First-principles data

B(NH2)2–NHB(NH2)2 cluster model of boron nitride with its B–N bond cleaved by HF plus H3O⁺ in aqueous solution, 3 extra explicit H2O, [preassociated etchant] = 1 M, associative mechanism by PBE0-D3(BJ)/SMD//B3LYP-D4 (remark: this method missed its lab check; the change with temperature is unreliable; probably overstates the barrier, as another protonated group would leave first) → log10 of the reaction rate per bond in 1/s from the Eyring equation at 80 °C with the preassociated etchant complex at 1 M 1.2
Zr-N bond breaking by aqueous HF etchant on surface-oxidized Zr nitride (surface cluster model Zr(OH)3-NHZr(OH)3), extra explicit waters: 3, etchant: 1 M, path: new group binds to the metal first by r2SCAN-D4/SMD//B3LYP-D4 (remark: this method missed its lab check; the metal has fewer neighbors than in many solids, so may react far more easily than its film; the metal may hold too few waters; ωB97M-V's barriers on metals are below measured ones; forms with a further bridge, which can be much lower, were left out) → log10 of the per-bond transition state theory rate in s⁻¹ at 25 °C in 1 M etchant 4.1